DFT results

Q: What does DFT (r2SCAN) give for 3R-calcium disilicide?
A: The density of states at the Fermi level is 0.22 per eV per atom.

Q: What does DFT (r2SCAN) give for In₅CuCa₆ (Cmmm)?
A: The density of states at the Fermi level is 0.53 per eV per atom.